CrZrB(001) slab [P4/nmm, tetragonal], 6.7 Å film / PBEsol / DOS near EF (about ±0.2 eV) 0.888 states/eV per atom